Simulation summary

A Zn atom (neighbours O at 1.86, 1.92, 2.08 and 2.09 Å; nearest metal Zn at 2.89 Å; 2.42 Å from the defect) at interstitial H (charge +1; as a hydroxyl; nearest metals Zn at 2.4 Å, Zn at 2.4 Å, Zn at 2.4 Å, Ga at 2.4 Å and In at 2.7 Å) in reduced-density amorphous InGaZnO$_{4}$ (ρ = 5.53 g cm⁻³) was studied in HSE06 ΔSCF on r²SCAN geometries (remark: not checked against measurements; a learned potential made the glass; without the cell's charged background, about 0.2 eV higher per unit of positive charge), where its Zn 2p chemical shift in binding energy, referenced to the average of all Zn sites in the defect-free film equals 0.29 eV.